Simulation summary

formula; symmetry; case; method; remark; result
Sc2Mn2Ge2C; C2/m; -; r²SCAN + SOC; -; "m_orb(Mn) for M ∥ b 0.008 μB; μ_orb of Mn (spins ∥ [0.23 0 1]) 0.006 μB"
Y2HfO5; Cmcm; valence-band holes; r²SCAN + SOC; -; "(PF/τ)_max (600 K) 26 ×10¹⁰ W/(m K² s); (PF/τ)_max (900 K) 32 ×10¹⁰ W/(m K² s)"
silica(10-10) (P3221) deposited on barium nickelate (10-10) (P63/mmc); -; -; r²SCAN+rVV10; -; "d_min (film–substrate) 1.69 angstrom; interfacial dipole shift 4.38 eV"
AgZr(BO3)2; C2/c; -; r²SCAN shifted to the HSE06 gap; -; 589 nm absorption coefficient due to k-conserving transitions 15 per μm
Fr4RbHg3F12; Im-3m; -; r2SCAN; -; highest zero-field quadrupole resonance frequency of the Hg nuclei 72.7 MHz
Mn2Ni9Bi; P4/mmm; -; r²SCAN + SOC; -; "magnetic anisotropy constant K 2.72 MJ/m³; E_MAE 0.24 meV per magnetic atom; anisotropy field 7.0 T; magnetic hardness parameter κ 1.89; theoretical (BH)_max 190 kJ/m³"
Nb4VS8; P63/mmc; neutral Nb vacancy, site 2b at 0 0 0.25, Nb-rich; r2SCAN; ends as V on Nb's site beside a vacancy of V; net magnetic moment change Δμ -3.5 μB
Y3WB7; Cmcm; free carriers (electrons); r²SCAN + SOC; The undoped crystal's own electrons and holes change the coefficient by 10 μV/K or more up to 10²¹ per cm³ at 300 K, up to 10²¹ at 600 K and up to 10²¹ at 900 K, and the second set's often at heavier doping and lower temperature too. Those values hang on the overlap, and on giving electrons and holes the same relaxation time. r2SCAN can close a real gap. HSE06 gives these bands no gap; (PF/τ)_max (300 K) 5.6 ×10¹⁰ W/(m K² s)
L10 PdAu; -; 197Au Mössbauer resonance; r2SCAN; -; "Au quadrupole splitting -0.10 mm/s; V_zz at the Au nucleus -0.92 ×10²¹ V/m²; EFG asymmetry (Au) 0.00"
KC6O3NH2Cl2; P-1; -; r²SCAN + SOC; -; relaxation-time-normalized conductivity at 900 K (undoped, third-highest principal value) 8.9e-05 ×10¹⁸ per Ω m s
melt-quenched amorphous InTe (atomic ratio In:Te = 17:83); -; -; r²SCAN with HSE06's shift; -; theoretical optical gap E_opt from Tauc extrapolation 0.777 eV
natroxalate (Na2C2O4); -; for T = 300 K; r2SCAN; -; 50% thermal conductivity accumulation frequency at 100 nm grain size 78 cm⁻¹
Cs2TlTa6Cl18; R-3; -; r²SCAN+rVV10; -; net magnetization 0.00 μ_B/atom
Cu3CoS4; P-43m; -; r2SCAN; -; "Neel temperature 64 K; T_ord (mean field) 106 K; Curie-Weiss temperature θ_CW 54 K; maximum spin-wave velocity 20 km/s; smallest spin wave velocity 15 km/s"
TiV3N4; Pm-3m; -; r2SCAN; -; Curie-Weiss temperature θ_CW -844 K
melt-quenched amorphous Nb2O5; -; point defect H_i, averaged over sites, E_F = E_VBM, relative to H2 molecules; HSE06; "this method failed its lab check; a learned potential made the glass; the carrier often lies away from the defect"; "ΔH_f of the defect, charge state 0 0.04 eV; ΔH_f of the defect, charge state -1 4.04 eV"
yttrium arsenide contact on Cd2SeTe(001); -; -; r²SCAN with HSE06 band edges; "this method failed a lab check: a barrier's change between two contacts on one III–V crystal; this method failed a lab check: a barrier's change between two nitrides or other such compounds on Si or Ge"; "n-type barrier height -0.20 eV; p-type barrier height 1.29 eV"
IrBiP; P21/c; -; r2SCAN; -; "V_zz at the Ir nucleus 11.5 ×10²¹ V/m²; EFG asymmetry (Ir) 0.58; modulus of the iridium nuclear quadrupole coupling e²Qq/h 227 MHz; highest zero-field quadrupole resonance frequency of the Ir nuclei 120 MHz"
Cu2ZnIn2S5; Cm; point defect V_Zn; HSE06; further charges may be stable; "(−1/−2) CTL above the VBM 0.57 eV; (−1/−2) CTL below the CBM 0.58 eV"
Fe2HfSb; P63/mmc; -; r²SCAN + SOC; -; orbital magnetic moment of hafnium with spins along [120] -0.031 μB
Ca2ScRuO6; P21/c; -; r²SCAN + SOC; -; "μ_orb of Ru (spins ∥ [1 0 0.48]) -0.015 μB; μ_orb of Ru (spins ∥ [−0.88 0 1]) -0.015 μB"
ruthenium aluminide (110) (Pm-3m) deposited on cuprous oxide (110) (Pn-3m); -; -; r²SCAN+rVV10; this method failed a lab check: work of separation; work of separation per unit area 2.38 J/m^2
body-centered cubic Ag3PO4; -; geometry: r2SCAN; G0W0@r²SCAN; -; theoretical band gap 2.41 eV
Cu2HgSnSe2S2; Fmm2; -; GW (G0W0@HSE06); -; theoretical smallest direct gap 0.71 eV